compound  space group  method  result
cesium calcium tantalum oxide Cs$_2$CaTa$_2$O$_7$  R$\bar{3}$m  a calculation of effective masses (r2SCAN on HSE06's structure, without spin-orbit coupling)  mean hole mass 7.21 mₑ; density-of-states mass of the electrons 0.59 mₑ; electron mass in the lightest direction 0.46 mₑ; electron mass in the heaviest direction 0.68 mₑ; electrons' distance to the next band at their edge 1.23 eV; density-of-states mass of the holes 7.77 mₑ
BiCuS2  Pnma  r2SCAN+rVV10, averaged at 300 K  mean hole mass 2.29 mₑ
Na$_2$GeSeCl$_2$  Pmn2$_1$  r2SCAN+rVV10, averaged at 300 K  mean hole mass 0.18 mₑ
calcium indium chloride CaInCl$_4$  C2/m  r2SCAN+rVV10, averaged at 300 K  mean hole mass 2.17 mₑ